Within ωB97M-V//r2SCAN+rVV10, the etch step (*Ge)2GeF2 + Cl2(g) → (*Ge)GeClF2 + *GeCl (Cl2 breaking the Ge-Ge back bond; once the site has reacted with 1 F2) on Ge(111) with every top Ge atom bearing a single F (lateral cell area of 1.25 nm²) (remark: r2SCAN+rVV10 missed its lab check on barriers; a lower path may exist; an adsorbed atom starts beneath the surface; its electronic state is in doubt; other bonds change too) is found to have a reverse barrier of 2.75 eV.
Within HSE06-D3(BJ)//r2SCAN+rVV10 with a CCSD(T) cluster correction, the reaction O-SiH(NMe2)(OH)* + H2O → O-SiH(OH)2* + HNMe2 (co-reactant's ligand exchange; following O-H* + SiH(NMe2)3 → O-SiH(NMe2)2* + HNMe2 and then O-SiH(NMe2)2* + H2O → O-SiH(NMe2)(OH)* + HNMe2; the grafted Si is bonded to one O of the surface) on SiO₂(101) (α-cristobalite, 4.9 single silanols/nm²) (periodic cell with a 1.63 nm² cross section) (remark: r2SCAN+rVV10 missed its lab check on barriers; a higher saddle may lie on the way; the by-product is still bonded) is found to have a back-reaction barrier from the surface-bound products of 0.30 eV.